According to HSE06 (VASP, on relaxed structures), S hopping along Si¹⁺-O-Si³⁺ at a Si(110)/SiO2 interface, model A (across 14: Si-O-Si 143°) has a migration barrier of 1.05 eV.
At the HSE06 hybrid DFT level, Ge hopping along Al(for Si⁰)-Si³⁺-O at a Si(110)/SiO2 interface, model E (entry 54: Si-Si 2.30 Å, Si-O-Si 146°) shows a migration barrier of 3.81 eV.
At the HSE06 (VASP, on relaxed structures, arrangements: 3, test path: True) level, B hopping along Si²⁺-O-Si⁴⁺ at a Si(001)/SiO2 interface, model B (across 29: Si-O-Si 160°) shows a migration barrier of 0 eV.
According to HSE06 (CP2K, on a learned potential's structure, mesh: 2, spin orbit: False), the Si⁰–Ge–O diffusion step of silicon at the interface between (001)-oriented silicon and SiO$_2$ with substitutional germanium at the Si³⁺ position (structural model A, entry 1, 2.39 Å Si–Si separation, 118° Si–O–Si angle) has a migration barrier of 0.88 eV.
At the HSE06 (VASP, on a learned potential's structure) level, C migration along the NH–Si⁴⁺–NH path (each NH replacing O) at the Si(001)/SiO$_2$ interface under -3.0% strain (model A, around site 4, Si–O–Si angles of 126° and 162°) shows a migration barrier of 2.94 eV.
According to HSE06 (CP2K, on relaxed structures, arrangements: 3, test path: True), K migration along Si³⁺-O-Si⁴⁺ at the Si(111)/SiO$_2$ interface under -2.4% strain (model A, across site 8, Si-O-Si angle 133°) has a migration barrier of 0.0800 eV.
According to HSE06 (VASP, on relaxed structures, arrangements: 3, force limit: 0.02), the Sb hop Si²⁺ → Si³⁺ → O in model B of the Si(001)–SiO$_2$ interface (entry 6, Si–Si distance 2.32 Å, Si–O–Si angle 137°) has a migration barrier of 1.38 eV.
At the HSE06 (VASP, on relaxed structures, mesh: 1, relaxer: hse06) level, As hopping along Si²⁺-O-Si⁴⁺ at a Si(001)/SiO2 interface, model A (across 21: Si-O-Si 148°) shows a migration barrier of 0.95 eV.
According to HSE06 hybrid DFT, the O jump along O–Si(IV)–O in a-SiO$_2$ (model B, site 125, ∠Si–O–Si = 150° and 145°, ε = +3.0%) has a migration barrier of 2.61 eV.
At the HSE06 hybrid DFT level, O hopping along O-Ge(for Si⁴⁺)-O in amorphous SiO2, model E (around 14: Si-O-Si 117° and 120°) at -5.0% strain shows a migration barrier of 1.58 eV.
According to HSE06 (VASP, on relaxed structures, arrangements: 3, mesh: 4, test path: True), Si hopping along Si¹⁺-O-Si³⁺ at a Si(110)/SiO2 interface, model C (across 29: Si-O-Si 144°) at +3.2% strain has a migration barrier of 2.24 eV.
At the HSE06 (CP2K, on a learned potential's structure) level, F migration along Si²⁺–O–Si³⁺ at the Si(110)/SiO$_2$ interface in charge state -1 (model C, across site 8, Si–O–Si angle 135°) shows a migration barrier of 1.51 eV.
According to r²SCAN (CP2K, relaxed, arrangements: 3, spin orbit: False), As hopping along Se(for Si⁰)-Si³⁺-O at a Si(110)/SiO2 interface, model B (entry 27: Si-Si 2.42 Å, Si-O-Si 133°) at -1.2% strain has a migration barrier of 2.38 eV.
According to HSE06 (VASP, on a learned potential's structure), P migration along Si³⁺-O-Si⁴⁺ at the Si(110)/SiO$_2$ interface under +3.5% strain (model A, across site 19, Si-O-Si angle 143°) has a migration barrier of 1.75 eV.
According to HSE06 hybrid DFT, Se hopping along Si⁰-Si²⁺-O at a Si(110)/SiO2 interface, model C (entry 10: Si-Si 2.40 Å, Si-O-Si 135°) has a migration barrier of 1.75 eV.
At the r²SCAN (VASP, relaxed, force limit: 0.02, test path: True) level, H hopping along P(for O)-Si⁴⁺-O in amorphous SiO2, model E (around 31: Si-O-Si 120° and 120°) shows a migration barrier of 2.49 eV.
At the HSE06 hybrid DFT level, Ge migration along Si³⁺-O-Si⁴⁺ at the Si(110)/SiO$_2$ interface under -0.1% strain (model A, across site 1, Si-O-Si angle 125°) shows a migration barrier of 0.13 eV.
According to HSE06 hybrid DFT, Li diffusion (q = +1) via the O–Si⁴⁺–O path around site 30 (∠Si–O–Si = 161° and 154°) in Si(001)/SiO$_2$ interface model A has a migration barrier of 0.92 eV.
According to r²SCAN (CP2K, on a learned potential's structure, spin orbit: False), gallium diffusing via Si⁰–Si³⁺–O at the SiO$_2$/Si(110) interface (model A, entry 34, Si–Si bond length 2.42 Å, Si–O–Si bond angle 143°) has a migration barrier of 1.68 eV.
According to HSE06 (VASP, on relaxed structures, arrangements: 3, force limit: 0.025, test path: True), H hopping along Si⁰-Si²⁺-O at a Si(001)/SiO2 interface, model A (entry 20: Si-Si 2.36 Å, Si-O-Si 139°) with charge +1 has a migration barrier of 1.67 eV.
According to HSE06 (CP2K, on relaxed structures, mesh: 1), the phosphorus atom moving along Si(II)-NH-Si(IV), where NH takes the place of O, at a rough interface between (001)-oriented silicon and SiO$_2$ (across no. 6, Si-O-Si angle of 132 degrees) has a migration barrier of 1.63 eV.